Computed values

Compound  Symmetry  Case  Method  Remark  Result  experiment
Au₅PdCa₆  C2/m, monoclinic  substitutional Zr impurity at the Ca site (next to 6 Au and 2 Pd), on 1 of 18 sublattice sites  HSE06  doubtful: it includes the strain energy of another functional's geometry  substitution energy 0.3 eV  -
8H-carborundum  -  -  PBEsol+D3(BJ)  -  theoretical widest gap near the Fermi level 1.655 eV; theoretical gap between filled and empty levels 1.655 eV  band gap = 2.86 eV (8H, indirect, exciton gap)